1. TiGe3 (titanium germanide) (space group I4/mmm): PET-OMat-S (machine-learned potential) formation enthalpy -0.06 eV/atom
2. zinc-blende SiC, (001)-plane biaxial strain: +1%, cell clamped out of plane: GFN1-xTB (tight binding) (remark: doubtful: the result may have an error that comes from the set-up or the analysis) effective mass of electrons 0.44 mₑ [experiment: unstrained SiC (zincblende, F-43m): electron mass 0.31 m_e]